Calculated properties

At the r²SCAN level, Cr<sub>9</sub>C<sub>7</sub>N<sub>2</sub> [Immm, No. 71] shows a calculated bandgap of 0.00 eV.
At the HSE06 level, Li16O7 [Fm-3m] shows a calculated bandgap of 2.78 eV.